According to B2GP-PLYP-D3(BJ)//ωB97X-D3(BJ), the gas-phase dissociation IrMe(CO)3 → IrMe(CO)2 + CO (remark: not checked against measurements) has a bond dissociation energy at 0 K of 1.96 eV. At the r²SCAN-D4//ωB97X-D3(BJ) level, the gas-phase dissociation Ge(OH)(Me-amd) → Ge(Me-amd) + OH (Me-amd: N,N'-dimethylacetamidinato) (remark: not checked against measurements) shows a bond dissociation energy at 0 K of 4.00 eV. According to PBE0-D3(BJ)//ωB97X-D3(BJ), the gas-phase dissociation AlH2Ph → AlH2 + Ph (remark: not checked against measurements) has a bond dissociation energy at 0 K of 3.80 eV. At the CCSD(T)//ωB97X-D3(BJ) level, the unimolecular decomposition of SiH3Br(g) to SiH2Br(g) and H(g) (remark: not checked against measurements) shows a bond dissociation energy at 0 K of 3.87 eV.